Calculated properties

## NiRu2W (#123)
DFT-r2SCAN results
volumetric mass density: 13.88 g/cm^3
mean nearest-neighbour distance: 2.640 Å
a-axis length: 3.821 Å
lattice parameter c: 3.643 Å
avg. NN distance at the W site (12 neighbors): 2.660 Å

## In3BiSe6 (#6)
r2SCAN+D3(BJ) results
volumetric mass density: 6.334 g/cm^3
mean nearest-neighbour distance: 2.677 Å
a-axis length: 6.949 Å
b-axis lattice constant: 4.008 Å
lattice parameter c: 10.03 Å
interaxial angle β in the conventional cell: 105.3 °

## ZnCuTiMg (#216)
DFT-r2SCAN results
volumetric mass density: 5.546 g/cm^3
mean nearest-neighbour distance: 2.694 Å
a-axis length: 6.222 Å
avg. NN distance at the Ti site (8 neighbors): 2.694 Å

## MoWB (Cmcm)
DFT-r2SCAN results
volumetric mass density: 13.17 g/cm^3
mean nearest-neighbour distance: 2.221 Å
a-axis length: 3.168 Å
b-axis lattice constant: 14.74 Å
lattice parameter c: 3.137 Å
avg. NN distance at the Mo site (6 neighbors): 2.345 Å

## Nb2TaC (#194)
DFT-r2SCAN results
volumetric mass density: 10.29 g/cm^3
mean nearest-neighbour distance: 2.397 Å
a-axis length: 3.071 Å
lattice parameter c: 14.97 Å
avg. NN distance at the Nb site (3 neighbors): 2.184 Å

## ZrWGe2Si2 (P4mm)
DFT-r2SCAN results
volumetric mass density: 8.411 g/cm^3
mean nearest-neighbour distance: 2.664 Å
a-axis length: 3.293 Å
lattice parameter c: 8.675 Å
avg. NN distance at the Zr site (10 neighbors): 2.893 Å

## Tl2Sr3As4 (#12)
DFT-PBEsol results
volumetric mass density: 6.391 g/cm^3
mean nearest-neighbour distance: 2.836 Å
a-axis length: 13.97 Å
b-axis lattice constant: 4.338 Å
lattice parameter c: 10.00 Å
interaxial angle β in the conventional cell: 123.6 °

## In3Co3Ir3HfLu2 (#44)
DFT-r2SCAN results
remark: not the ground state
volumetric mass density: 13.36 g/cm^3
mean nearest-neighbour distance: 2.753 Å
a-axis length: 4.563 Å
b-axis lattice constant: 13.70 Å
lattice parameter c: 6.467 Å
mean separation ⟨d⟩ between lutetium and its 8 closest neighbors: 2.831 Å

## PbSi5 (Imm2)
DFT-r2SCAN results
volumetric mass density: 4.234 g/cm^3
mean nearest-neighbour distance: 2.396 Å
a-axis length: 3.991 Å
b-axis lattice constant: 11.99 Å
lattice parameter c: 5.698 Å
avg. NN distance at the Pb site (4 neighbors): 2.637 Å

## TiZrSe5S (#6)
r2SCAN+D3(BJ) results
volumetric mass density: 5.278 g/cm^3
mean nearest-neighbour distance: 2.452 Å
a-axis length: 5.325 Å
b-axis lattice constant: 3.636 Å
lattice parameter c: 9.276 Å
interaxial angle β in the conventional cell: 97.53 °

## zinc-blende ZnO, -1.6% equibiaxial strain in (110)
DFT-r2SCAN results
volumetric mass density: 5.779 g/cm^3
mean nearest-neighbour distance: 1.966 Å
shortest Zn–X distance (X in the first shell): 1.966 Å
longest center-to-vertex distance in the Zn coordination polyhedron: 1.967 Å
ε⊥ (normal to the (110) plane): 1.620 %
lab value: unstrained ZnO (hexagonal, P63mc): density 5.7 g/cm³ (293 K)

## LiZnAs (R-3m)
r2SCAN+rVV10 results
volumetric mass density: 4.141 g/cm^3
mean nearest-neighbour distance: 2.491 Å
a-axis length: 4.125 Å
lattice parameter c: 24.04 Å
avg. NN distance at the Zn site (3 neighbors): 2.414 Å
lab value: LiZnAs (zincblende, F-43m): density 4.58 g/cm³

## Mo2Pt3Ag3 (Amm2)
DFT-r2SCAN results
volumetric mass density: 14.27 g/cm^3
mean nearest-neighbour distance: 2.699 Å
a-axis length: 4.551 Å
b-axis lattice constant: 5.632 Å
lattice parameter c: 9.993 Å
avg. NN distance at the Pt site (12 neighbors): 2.832 Å

## V2CSi (#31)
DFT-r2SCAN results
volumetric mass density: 5.113 g/cm^3
mean nearest-neighbour distance: 2.110 Å
a-axis length: 2.820 Å
b-axis lattice constant: 6.466 Å
lattice parameter c: 5.057 Å
avg. 1NN shell distance (V site): 1.994 Å

## ZnHgCd2S4 (#160)
DFT-r2SCAN results
volumetric mass density: 5.349 g/cm^3
mean nearest-neighbour distance: 2.466 Å
a-axis length: 4.064 Å
lattice parameter c: 40.30 Å
avg. NN distance at the S site (4 neighbors): 2.502 Å

## InAuRhY (#47)
DFT-r2SCAN results
volumetric mass density: 10.65 g/cm^3
mean nearest-neighbour distance: 2.898 Å
a-axis length: 3.579 Å
b-axis lattice constant: 4.559 Å
lattice parameter c: 4.813 Å
avg. NN distance at the In site (12 neighbors): 3.070 Å